Calculations on hexagonal AgZn₃ intermetallic (P6₃/mmc) with r²SCAN yield a mean interband ε2 from 800 to 2500 nm of 9.3.
With r²SCAN, we obtain for cubic SrCaPd₄ intermetallic (F4̄3m) an interband ε2 (0.5 eV) of 29, an interband ε2 (0.75 eV) of 31, an interband ε2 (1 eV) of 34, an interband ε2 (1.25 eV) of 34, an interband ε2 (1.5 eV) of 29 and an interband ε2 (2 eV) of 20.
Calculations on orthorhombic Y₄RhSe₃ (yttrium rhodium selenide) (Cmmm) with r²SCAN yield a formation energy of -1.72 eV/atom.
With r2SCAN+U, we obtain for triclinic Li₂Mn₃F₈ (lithium manganese fluoride) (P1̄) an other spins edge below the valence band top of 0.24 eV and an other spins edge above the conduction band bottom of 0.37 eV.